Relaxed structures from a DFT study of the aqueous equilibrium [Pt(C3H2O4)(H2O)2] + C3H2O4²⁻ ⇌ [Pt(C3H2O4)2]²⁻ + 2 H2O; ligand, in any protonation state: malonate

They can include metastable forms and fragments. Learned potentials proposed many of the starting structures.

A dissolved species (6 C, 4 H, 8 O and 1 Pt atoms, charge -2, singlet), relaxed in B3LYP-D4 in a continuum of water:
19
pbc="F F F"
Pt -0.189 -0.399 -0.511
O 0.053 -2.056 0.628
C -0.619 -2.264 1.718
O -0.481 -3.305 2.37
C -1.565 -1.172 2.206
C -2.574 -0.664 1.182
O -2.135 -0.262 0.03
O -3.777 -0.613 1.466
H -0.938 -0.309 2.493
H -2.097 -1.524 3.095
O -0.459 1.194 -1.729
C 0.5 2.01 -2.042
O 0.316 2.949 -2.826
C 1.864 1.809 -1.392
C 2.453 0.407 -1.509
O 1.727 -0.6 -1.135
O 3.607 0.25 -1.926
H 2.573 2.535 -1.803
H 1.739 2.015 -0.314

A dissolved species (6 C, 6 H, 9 O and 1 Pt atoms, charge -2, singlet), relaxed in B3LYP-D4 in a continuum of water:
22
pbc="F F F"
Pt -0.475 -0.74 0.602
O 1.075 -1.715 -0.275
C 1.748 -1.348 -1.322
O 2.672 -2.05 -1.759
C 1.387 -0.051 -2.038
C 0.59 -0.341 -3.322
O -0.572 -0.856 -3.186
O 1.105 -0.068 -4.425
H 0.78 0.59 -1.383
H 2.317 0.466 -2.302
O -2.057 0.098 1.538
C -1.932 1.1 2.354
O -2.91 1.575 2.942
C -0.548 1.709 2.547
C 0.561 0.728 2.909
O 0.733 -0.317 2.157
O 1.295 0.946 3.879
H -0.6 2.493 3.31
H -0.265 2.174 1.587
O -1.708 -1.196 -0.98
H -1.213 -1.069 -1.897
H -1.983 -2.127 -0.937

A dissolved species (6 C, 4 H, 8 O and 1 Pt atoms, charge -2, singlet), relaxed in B3LYP-D4 in a continuum of water:
19
pbc="F F F"
Pt 0 0 0
O 0.186 1.443 1.408
C 1.067 2.391 1.33
O 1.135 3.279 2.188
C 2.052 2.371 0.166
C 1.432 2.253 -1.223
O 1.751 3.047 -2.116
O 0.594 1.288 -1.444
H 2.68 3.266 0.207
H 2.697 1.485 0.306
O -0.595 -1.288 1.444
C -1.433 -2.252 1.222
O -1.753 -3.046 2.116
C -2.052 -2.371 -0.166
C -1.066 -2.391 -1.329
O -0.185 -1.443 -1.408
O -1.133 -3.28 -2.187
H -2.681 -3.266 -0.208
H -2.696 -1.485 -0.307

A dissolved species (6 C, 6 H, 9 O and 1 Pt atoms, charge -2, singlet), relaxed in B3LYP-D4 in a continuum of water:
22
pbc="F F F"
Pt -0.216 0.82 -0.126
O 2.274 -2.281 4.088
C 1.788 -1.737 3.071
O 2.29 -0.719 2.497
C 0.494 -2.363 2.505
C 0.124 -1.757 1.171
O -0.499 -0.618 1.273
O 0.466 -2.282 0.104
H 0.647 -3.447 2.412
H -0.301 -2.185 3.245
O 0.135 2.37 -1.38
C -0.466 2.495 -2.522
O -0.255 3.466 -3.259
C -1.424 1.393 -2.961
C -2.495 1.004 -1.949
O -2.125 0.695 -0.743
O -3.684 0.958 -2.283
H -0.813 0.491 -3.143
H -1.904 1.681 -3.902
O 1.705 0.951 0.625
H 1.889 0.245 1.345
H 2.372 0.818 -0.069

A dissolved species with 12 outer waters (6 C, 28 H, 20 O and 1 Pt atoms, charge -2, singlet), relaxed in B3LYP-D4 in a continuum of water:
55
pbc="F F F"
Pt 0.593 -0.253 -0.426
O 0.671 -2.231 -0.022
C 0.082 -2.757 0.993
O 0.11 -3.989 1.179
C -0.622 -1.852 1.99
C -1.625 -0.882 1.388
O -1.242 -0.118 0.418
O -2.776 -0.818 1.849
H 0.163 -1.24 2.471
H -1.11 -2.455 2.76
O 0.433 1.691 -0.921
C 1.435 2.466 -1.142
O 1.255 3.654 -1.471
C 2.845 1.935 -0.95
C 3.159 0.591 -1.589
O 2.378 -0.414 -1.366
O 4.183 0.464 -2.281
H 3.568 2.681 -1.292
H 2.979 1.801 0.139
O 5.772 2.6 -3.065
H 5.213 1.845 -2.771
H 6.562 2.187 -3.441
O -1.834 -5.141 2.769
H -1.44 -5.335 3.633
H -1.102 -4.743 2.242
O 2.03 -5.138 -0.45
H 1.319 -4.788 0.138
H 2.445 -5.854 0.055
O -1.456 4.275 -1.291
H -1.714 4.71 -2.118
H -0.494 4.079 -1.397
O -4.412 1.303 1.189
H -3.943 1.653 0.392
H -3.858 0.528 1.45
O -2.823 1.856 -0.968
H -2.197 1.219 -0.572
H -2.319 2.697 -1.068
O 3.733 -2.944 -0.757
H 3.123 -3.712 -0.662
H 3.156 -2.166 -0.877
O -7.017 0.584 0.674
H -6.082 0.846 0.86
H -7.552 1.199 1.198
O -3.834 -3.165 3.068
H -3.461 -2.347 2.68
H -3.125 -3.837 2.963
O 5.028 -2.1 -3.093
H 4.638 -2.593 -2.338
H 4.748 -1.18 -2.9
O 3.32 5.338 -2.238
H 2.591 4.742 -1.951
H 2.927 6.223 -2.236
O -4.503 3.16 3.217
H -4.477 2.493 2.488
H -5.441 3.231 3.45

A dissolved species with 12 outer waters (6 C, 28 H, 20 O and 1 Pt atoms, charge -2, singlet), relaxed in B3LYP-D4 in a continuum of water:
55
pbc="F F F"
Pt -0.543 -0.677 0.101
O -0.295 -2.492 0.938
C -0.792 -2.809 2.082
O -0.624 -3.953 2.546
C -1.544 -1.769 2.896
C -2.601 -0.947 2.173
O -2.335 -0.475 0.996
O -3.681 -0.707 2.73
H -0.789 -1.047 3.256
H -1.997 -2.244 3.772
O -0.885 1.099 -0.798
C 0.039 1.826 -1.328
O -0.255 2.829 -2.002
C 1.489 1.465 -1.068
C 1.878 0.036 -1.42
O 1.206 -0.936 -0.897
O 2.845 -0.175 -2.168
H 2.145 2.167 -1.589
H 1.646 1.576 0.02
O -4.691 1.739 1.759
H -4.732 1.515 0.803
H -4.422 0.884 2.166
O 5.572 3.291 -2.321
H 4.922 2.795 -2.879
H 6.32 3.463 -2.911
O 1.561 3.664 -3.925
H 1.072 3.627 -4.76
H 0.908 3.397 -3.237
O 3.725 1.913 -3.814
H 2.94 2.506 -3.877
H 3.432 1.167 -3.245
O -1.665 -4.79 4.969
H -1.465 -5.737 5.004
H -1.297 -4.49 4.105
O -2.101 2.749 1.304
H -3.012 2.434 1.509
H -1.826 2.214 0.536
O -0.375 1.707 3.191
H -0.068 2.454 3.724
H -1.003 2.105 2.54
O 3.726 -2.82 -2.588
H 3.423 -1.888 -2.531
H 3.451 -3.176 -1.715
O -4.196 0.787 -0.839
H -3.505 0.328 -0.323
H -3.735 1.523 -1.301
O 2.75 -3.233 0.011
H 2.197 -3.972 0.355
H 2.125 -2.511 -0.194
O -3.056 2.974 -2.192
H -3.327 3.775 -1.718
H -2.073 2.962 -2.118
O 1.225 -5.342 1.031
H 1.74 -5.892 1.641
H 0.552 -4.893 1.598
